DFT results

[SevenNet-l3i5 (machine-learned potential)] NiIn2SnO6 in R3: G_VRH = 57.28 GPa, VRH-averaged elastic modulus E = 152.3 GPa, C11 = 252.9 GPa, C12 = 134.8 GPa, C13 = 98.30 GPa, C33 = 192.8 GPa
[PET-OMat-S (machine-learned potential)] Sr4AgAu2Bi in R-3m, #166: G_VRH = 11.72 GPa, VRH-averaged elastic modulus E = 30.34 GPa, C11 = 53.37 GPa, C12 = 25.09 GPa, C13 = 20.59 GPa, C33 = 20.33 GPa
[PET-OMat-S (machine-learned potential)] Ti2CSb in P63/mmc, #194: G_VRH = 70.09 GPa, VRH-averaged elastic modulus E = 177.9 GPa, C11 = 215.4 GPa, C12 = 98.91 GPa, C13 = 79.75 GPa, C33 = 209.2 GPa
[EAM (force field)] Co2Pt2Fe in Imm2, #44: G_VRH = 50.31 GPa, VRH-averaged elastic modulus E = 139.2 GPa, polycrystalline Poisson's ratio ν (Hill average) = 0.383, polycrystalline P-wave velocity = 4.220 km/s, v_t (polycrystal) = 1.837 km/s, θ_D from the mean sound velocity = 265.7 K
[PET-OMat-S (machine-learned potential)] CoMnS3 in P21/m, #11: G_VRH = 45.06 GPa, VRH-averaged elastic modulus E = 109.2 GPa, polycrystalline Poisson's ratio ν (Hill average) = 0.212, polycrystalline P-wave velocity = 5.238 km/s, v_t (polycrystal) = 3.168 km/s, θ_D from the mean sound velocity = 417.8 K
[MACE-MPA-0 (machine-learned potential)] YbFeIn2 in Cmcm, #63: G_VRH = 26.59 GPa, VRH-averaged elastic modulus E = 68.56 GPa, polycrystalline Poisson's ratio ν (Hill average) = 0.289, polycrystalline P-wave velocity = 3.286 km/s, v_t (polycrystal) = 1.790 km/s, θ_D from the mean sound velocity = 209.2 K
[rVV10] C4H6N2Se3 in P21/c: G_VRH = 3.73 GPa, VRH-averaged elastic modulus E = 10.12 GPa, polycrystalline Poisson's ratio ν (Hill average) = 0.357
[PBEsol] Ca3NbN3 in Cmcm, #63: G_VRH = 46.83 GPa, VRH-averaged elastic modulus E = 118.8 GPa, polycrystalline Poisson's ratio ν (Hill average) = 0.268, polycrystalline P-wave velocity = 6.390 km/s, v_t (polycrystal) = 3.595 km/s
[r²SCAN+D3(BJ)] CH4N2Te in P4/nmm, #129: G_VRH = 9.06 GPa, VRH-averaged elastic modulus E = 23.55 GPa, C11 = 25.59 GPa, C12 = 9.65 GPa, C13 = 16.71 GPa
[r²SCAN] Cu2GeSeS2 in Cc, #9: G_VRH = 34.32 GPa, VRH-averaged elastic modulus E = 89.56 GPa, polycrystalline Poisson's ratio ν (Hill average) = 0.305, polycrystalline P-wave velocity = 4.984 km/s, v_t (polycrystal) = 2.642 km/s
[PET-OMAD-S (machine-learned potential)] ZnBe2S2Se in C222, #21: G_VRH = 54.21 GPa, VRH-averaged elastic modulus E = 135.5 GPa, polycrystalline Poisson's ratio ν (Hill average) = 0.250, polycrystalline P-wave velocity = 6.299 km/s, v_t (polycrystal) = 3.637 km/s, θ_D from the mean sound velocity = 484.3 K
[PET-OMAD-S (machine-learned potential)] Pb4Sn2S3Te3 in P3m1, #156: G_VRH = 22.49 GPa, VRH-averaged elastic modulus E = 58.24 GPa, C11 = 76.12 GPa, C12 = 24.80 GPa, C13 = 40.68 GPa, C33 = 61.45 GPa
[MACE-MPA-0 (machine-learned potential)] ScZrFeGe2 in C2/m, #12: G_VRH = 61.18 GPa, VRH-averaged elastic modulus E = 156.8 GPa, polycrystalline Poisson's ratio ν (Hill average) = 0.281, polycrystalline P-wave velocity = 5.542 km/s, v_t (polycrystal) = 3.057 km/s, θ_D from the mean sound velocity = 393.6 K
[MACE-MPA-0 (machine-learned potential)] NbSi4C5 in R3m, #160: G_VRH = 103.2 GPa, VRH-averaged elastic modulus E = 263.2 GPa, C11 = 360.2 GPa, C12 = 124.7 GPa, C13 = 105.0 GPa, C33 = 364.8 GPa
[PET-OMat-S (machine-learned potential)] LaLuCu2Ni2 in P-3m1: G_VRH = 16.92 GPa, VRH-averaged elastic modulus E = 47.50 GPa, C11 = 119.0 GPa, C12 = 91.32 GPa, C13 = 67.74 GPa, C33 = 81.30 GPa
[MACE-MPA-0 (machine-learned potential)] Hf6MoCu in Pmmm, on the lattice of Ti6MoCu: G_VRH = 56.87 GPa, VRH-averaged elastic modulus E = 158.4 GPa, polycrystalline Poisson's ratio ν (Hill average) = 0.393, polycrystalline P-wave velocity = 4.506 km/s, v_t (polycrystal) = 1.893 km/s, θ_D from the mean sound velocity = 252.4 K
[PBEsol] FrAuCu2S2 in C2/m, #12: G_VRH = 8.58 GPa, VRH-averaged elastic modulus E = 22.08 GPa, polycrystalline Poisson's ratio ν (Hill average) = 0.287, polycrystalline P-wave velocity = 2.178 km/s, v_t (polycrystal) = 1.190 km/s
[PBEsol] cadmium gallate in P-42m, #111: G_VRH = 29.35 GPa, VRH-averaged elastic modulus E = 79.88 GPa, C11 = 112.7 GPa, C12 = 98.21 GPa, C13 = 72.41 GPa
[PET-OMat-S (machine-learned potential)] NaSnH in P21/m, #11: G_VRH = 10.72 GPa, VRH-averaged elastic modulus E = 26.87 GPa, polycrystalline Poisson's ratio ν (Hill average) = 0.253, polycrystalline P-wave velocity = 3.018 km/s, v_t (polycrystal) = 1.735 km/s, θ_D from the mean sound velocity = 204.2 K
[PET-OMat-S (machine-learned potential)] AuCu4Ni2 in P-1, #2: G_VRH = 50.81 GPa, VRH-averaged elastic modulus E = 137.8 GPa, polycrystalline Poisson's ratio ν (Hill average) = 0.356, polycrystalline P-wave velocity = 4.562 km/s, v_t (polycrystal) = 2.158 km/s, θ_D from the mean sound velocity = 312.7 K
[PET-MAD-S 1.6 (machine-learned potential)] ZrNb2C2 in Immm: G_VRH = 121.2 GPa, VRH-averaged elastic modulus E = 298.9 GPa, polycrystalline Poisson's ratio ν (Hill average) = 0.233, polycrystalline P-wave velocity = 7.006 km/s, v_t (polycrystal) = 4.132 km/s, θ_D from the mean sound velocity = 564.4 K
[SevenNet-0+D3(BJ) (machine-learned potential)] SrYF5 in P4/mmm: G_VRH = 46.29 GPa, VRH-averaged elastic modulus E = 118.5 GPa, C11 = 184.6 GPa, C12 = 55.90 GPa, C13 = 61.50 GPa, C33 = 105.6 GPa
[PET-OMat-S (machine-learned potential)] CuTi in Pm-3m, #221, on the lattice of CuHf: G_VRH = 27.89 GPa, VRH-averaged elastic modulus E = 73.72 GPa, C11 = 87.39 GPa, C12 = 59.66 GPa, C44 = 44.37 GPa, polycrystalline Poisson's ratio ν (Hill average) = 0.322 [measured: unstrained CuTi (amorphous): Poisson's ratio 0.36 (293 K); unstrained CuTi (amorphous): Young's modulus 100 GPa]
[r²SCAN] AuRhO2 in P63/mmc, #194: G_VRH = 50.48 GPa, VRH-averaged elastic modulus E = 139.1 GPa, C11 = 250.0 GPa, C12 = 120.3 GPa, C13 = 157.1 GPa
[PET-MAD-S 1.6 (machine-learned potential)] Cu2SiTe3 in Cm, #8, Cm order: G_VRH = 19.62 GPa, VRH-averaged elastic modulus E = 52.65 GPa, ω_max(Γ) of the simulation cell = 346.9 cm^-1, ΔE vs. Cc order = 63.60 meV/atom, polycrystalline Poisson's ratio ν (Hill average) = 0.342, polycrystalline P-wave velocity = 3.792 km/s
[r²SCAN] InScTl2Se4 in P2/m: G_VRH = 23.39 GPa, VRH-averaged elastic modulus E = 60.07 GPa, polycrystalline Poisson's ratio ν (Hill average) = 0.284, polycrystalline P-wave velocity = 3.370 km/s, v_t (polycrystal) = 1.851 km/s, θ_D from the mean sound velocity = 205.0 K
[PBEsol] Ta3Ni in Pm-3n, #223, on the lattice of Ta3Ru: G_VRH = 91.12 GPa, VRH-averaged elastic modulus E = 234.7 GPa, C11 = 377.2 GPa, C12 = 87.50 GPa, C44 = 66.20 GPa, maximum site-projected spin moment = 0.000 μB
[PET-OMat-S (machine-learned potential)] ZrNi7 in P-6m2: G_VRH = 62.12 GPa, VRH-averaged elastic modulus E = 167.3 GPa, C11 = 264.2 GPa, C12 = 147.2 GPa, C13 = 125.9 GPa, C33 = 313.2 GPa
[MACE-MPA-0 (machine-learned potential)] Hg2Zn3S2Te3 in R3m: G_VRH = 16.23 GPa, VRH-averaged elastic modulus E = 43.28 GPa, C11 = 66.15 GPa, C12 = 32.82 GPa, C13 = 26.58 GPa, C33 = 85.08 GPa
[SevenNet-0 (machine-learned potential)] Zr2Ag2Ga3Sn in Fmmm, #69 (remark: doubtful: it relaxed to a cell whose proportions differ from the given one's by over 8%): G_VRH = 25.53 GPa, VRH-averaged elastic modulus E = 70.10 GPa, polycrystalline Poisson's ratio ν (Hill average) = 0.373, polycrystalline P-wave velocity = 3.985 km/s, v_t (polycrystal) = 1.794 km/s, θ_D from the mean sound velocity = 225.8 K
[PET-OMAD-S (machine-learned potential)] MgCdCu3Ga in P63mc, #186: G_VRH = 49.87 GPa, VRH-averaged elastic modulus E = 127.9 GPa, C11 = 166.3 GPa, C12 = 60.85 GPa, C13 = 60.83 GPa, C33 = 184.6 GPa
[rev-vdW-DF2] GaScN2 in P-3m1, #164: G_VRH = 69.87 GPa, VRH-averaged elastic modulus E = 184.1 GPa, C11 = 228.3 GPa, C12 = 153.7 GPa, C13 = 120.8 GPa